With PBEsol+DMFT, we obtain for NbPt₄Se₈Te₂ in P3m1 (at 0.5 GPa) a calculated band gap of 0.00 eV.
Calculations on InGa3AsSb3 in P3m1 with GGA-PBEsol yield a mean atomic volume of 28.6 Å^3/atom.
Calculations on CdZn7Te8 in R3m with Stillinger-Weber (force field) yield an incompressibility of 50 GPa.
With GGA-PBEsol, we obtain for NiCo₂Cu₂Al in Imm2 a calculated band gap of 0.00 eV.